Simulation summary

With HSE06, we obtain for a single Si vacancy in the near-interface region of SiO₂ on (111)-oriented Si (7.8 Å into the Si from interface 2, at a site bonded to 4 Si) (remark: one site in one model; shallow levels aren't counted; a nearby site is lower; a lower state of another sort isn't counted) an equilibrium trap charge state with EF at Ev of Si of 0.00 e and a most stable charge state for a Fermi level at the Si conduction-band edge of -2 e. With HISS, we obtain for a dangling Si bond with mixed Si2O back-bonding and added S, near the interface of HfO₂/SiO₂ on Si(001) (0.6 Å into the silicon from its upper (001) interface with SiO₂ (interface 1)) (remark: one site in one model; shallow levels aren't counted; a lower structure may be missing; the passivant also bonds to other atoms; its rebonding leaves an atom further out short of a bond) an equilibrium trap charge state with EF at Ev of Si of 0.00 e and a most stable charge state for a Fermi level at the Si conduction-band edge of -1 e.